Simulation summary

r2SCAN meta-GGA gives C on O's site with added H near the interface of amorphous HfO2 on amorphous InGaZnO4 (0.9 Å into the amorphous InGaZnO4 from interface 1) (remark: one site in one model; includes a wider rearrangement of the stack; its depth differs with its charge; an unsure charge correction; not checked against measurements) a passivation reaction energy (negative if exothermic) exchanging atoms with H2 molecules (Fermi level at mid-gap of amorphous InGaZnO4) of -1.37 eV. r2SCAN meta-GGA predicts that a Si dangling bond (backed by three Si) with added H near the interface of HfO2/SiO2 on Si(001) (0.6 Å into the Si from interface 1, the upper (001) face of Si against SiO2) (remark: one site in one model; a lower structure may be missing; the same calculation in HSE06 missed its lab check) has a passivation reaction energy (negative if exothermic) exchanging atoms with H2 molecules (Fermi level at mid-gap of Si) of -1.12 eV. HSE06 hybrid DFT predicts that the Cu_Si–H complex near the Si(001)/SiO2 interface (3.6 Å into the Si from interface 1) (remark: one site in one model; not checked against measurements) has a passivation reaction energy (negative if exothermic) exchanging atoms with H2 molecules (Fermi level at mid-gap of Si) of -0.35 eV. r2SCAN meta-GGA gives an O vacancy with added H near the interface of amorphous La2O3 on amorphous HfO2 (0.5 Å into the amorphous HfO2 from interface 1) (remark: one site in one model; a lower structure may be missing; the passivant doesn't stay bonded at the defect; includes a wider rearrangement of the stack; not checked against measurements) a passivation reaction energy (negative if exothermic) exchanging atoms with H2 molecules (Fermi level at mid-gap of amorphous La2O3) of -0.39 eV. HISS predicts that a Ga dangling bond (backed by three N) with added H near the interface of Si3N4 on the polar faces of GaN (0.6 Å into the GaN from interface 1, the Ga face, (0001), of GaN against Si3N4) (remark: one site in one model; a lower structure may be missing; not checked against measurements) has a passivation reaction energy (negative if exothermic) exchanging atoms with H2 molecules (Fermi level at mid-gap of GaN) of -0.22 eV.